Computed values

When interstitial H (charge 0; as H on metal; nearest metals Zn at 1.8 Å, In at 2.4 Å, Zn at 2.5 Å, In at 2.9 Å and Ga at 3.2 Å) in reduced-density amorphous InGaZnO$_4$ (ρ = 5.53 g cm⁻³) is calculated with LAK on r2SCAN geometries (remark: not checked against measurements; a learned potential made the glass; this form is never the stable one in HSE06), the square root of the second central moment of the full EPR spectrum due to In, Ga and H hyperfine interactions is 21.2 mT, the standard deviation σ of the entire In, Ga and H hyperfine pattern in ESR after removing the nucleus with the largest contribution is 11.3 mT and the spin PR (fraction of the ~170-atom supercell) is 0.028.